First-principles data

CH3CNHCH adsorbed on Co/Si-terminated CoSi2(110) by rev-vdW-DF2 -> shortest bond from adsorbate C to surface Si 1.86 Å, shortest bond from adsorbate C to surface Co 2.05 Å, shortest bond from adsorbate N to surface Co 2.08 Å, longest C-H bond length within the adsorbate 1.10 Å, C-N bond length within the adsorbate 1.39 Å, N-H bond length within the adsorbate 1.03 Å